MACE-MPA-0 (machine-learned potential) predicts that CaLa2NbO6 in P21/c, monoclinic has an enthalpy of formation of -3.24 eV/atom.